Simulation summary

With r2SCAN+rVV10, we obtain for the reaction O-Hf(NEtMe)3* + MeOH → O-Hf(NEtMe)2(OMe)* + HNEtMe (co-reactant's ligand exchange; following O-H* + Hf(NEtMe)4 → O-Hf(NEtMe)3* + HNEtMe; the grafted Hf is bonded to one O and one OH of the surface) on OH-terminated α-cristobalite SiO2(101), 4.9 single SiOH/nm² (1.63 nm² slab cell) a TS distance between the Hf and O atoms that become bonded of 2.26 Å, a TS distance between the H and O atoms that become bonded of 1.76 Å, a TS distance between the H and N atoms that become bonded of 1.31 Å, a TS bond length of the shorter of the two O–H bonds that are cleaved of 0.99 Å, a transition-state interatomic distance of the O–H bond broken in the reaction, larger of two values of 1.18 Å and a transition-state interatomic distance of the Hf–N bond broken in the reaction of 2.18 Å.

With r2SCAN+rVV10, we obtain for the reaction Hf(OtBu)4 → Hf(OtBu)3* + OtBu* (Hf(OtBu)4 = tetrakis(tert-butoxo)hafnium) on bare C54-TiSi2(001) (1.57 nm² cell) (remark: the saddle may be that of another motion; the slab has a lower form) a Hf–O separation at the saddle point for the bond that breaks of 3.98 Å and a lower bound on the imaginary frequency along the reaction coordinate at the transition state of 196 cm-1.